DFT results

[r2SCAN with spin–orbit coupling] Ba2V2O7 (space group P-1), electrons (remark: The electrons are so heavy that they may hop rather than move in bands, which the calculation assumes): highest power factor over relaxation time (300 K) = 0.59 ×10¹⁰ W/(m K² s), highest power factor over relaxation time (600 K) = 0.66 ×10¹⁰ W/(m K² s), highest power factor over relaxation time (900 K) = 0.89 ×10¹⁰ W/(m K² s)
[HSE06 with spin–orbit coupling] SrZr(PO4)2 (space group #2), electron transport (remark: The electrons are so heavy that they may hop rather than move in bands, which the calculation assumes): Seebeck coefficient at 600 K (doping 1e+18 per cm³) = -783 μV/K, Seebeck coefficient at 600 K (doping 1e+19 per cm³) = -584 μV/K, Seebeck coefficient at 600 K (doping 1e+20 per cm³) = -386 μV/K, Seebeck coefficient at 600 K (doping 1e+21 per cm³) = -188 μV/K
[r2SCAN+rVV10] WSeS (space group #187): mean linear thermal expansion at 300 K = 7.2 ppm/K, mean linear thermal expansion from 300 to 1000 K = 7.7 ppm/K, fully quasi harmonic thermal expansion at 300 K = 7.6 ppm/K, mean Gruneisen parameter at 300 K = 0.45, thermal pressure at 300 K = 0.85 MPa/K, zero point swelling = 0.31 % of volume
[r2SCAN+rVV10] TiCl4 (space group #14): mean on site force constant (Ti) = 381 N/m, mean on site force constant (Cl) = 101 N/m
[r²SCAN] TmBi2O4I (space group #123), at a temperature of 300 K: lattice thermal conductivity within one 100 nm grain (a) = 5.5 W/(m K), lattice thermal conductivity within one 100 nm grain (b) = 5.5 W/(m K), lattice thermal conductivity within one 100 nm grain (c) = 0.80 W/(m K)
[r²SCAN] In2MoO6 (space group #136): nearest neighbours (Mo–O) = 1.92 Å, nearest neighbours (In–O) = 2.13 Å
[r2SCAN with spin–orbit coupling] YRhTe (space group F-43m), holes (remark: The undoped crystal's own electrons and holes change the coefficient by 10 μV/K or more up to 10¹⁹ per cm³ at 900 K, and the second set's often at heavier doping and lower temperature too. Those values hang on the gap, and on giving electrons and holes the same relaxation time. r2SCAN usually makes a gap too narrow. HSE06 gives these bands a gap of 0.79 eV): Seebeck coefficient at 900 K (doping 1e+18 per cm³) = 201 μV/K, Seebeck coefficient at 900 K (doping 1e+19 per cm³) = 358 μV/K, Seebeck coefficient at 900 K (doping 1e+20 per cm³) = 201 μV/K, Seebeck coefficient at 900 K (doping 1e+21 per cm³) = 90 μV/K
[r²SCAN] wakefieldite (YVO4): strongest Raman line = 914 cm-1, strongest Raman line percent of area = 31, strongest Raman line efficiency = 330 ×10⁻⁹ per cm per sr, total Raman efficiency = 1100 ×10⁻⁹ per cm per sr, mean electronic permittivity = 3.96
[r2SCAN+rVV10 and r2SCAN] ordered In0.5Al0.5Sb (space group #160): largest shear thickness coupling k2 = 0.3 %, largest clamped film e31f = 0.10 C/m², largest harvesting figure = 0.1 GPa
[r2SCAN+rVV10] BaSbTe2F (space group #129) (remark: has imaginary modes; may be too low, without LO-TO splitting): highest phonon frequency = 332 cm-1
[r²SCAN] AgAlCr4S8 (space group #216): highest phonon frequency = 423 cm-1, highest longitudinal phonon frequency at gamma = 416 cm-1, mean phonon frequency = 253 cm-1, Debye temperature of the mean phonon frequency = 484 K, widest phonon gap = 13 cm-1, zero point energy = 47.0 meV/atom
[r²SCAN] Y3O3S (space group R-3), at 600 K: median free path (heat carriers) = 30 nm, median speed (heat carriers) = 3.2 km/s, median lifetime (heat carriers) = 9.0 ps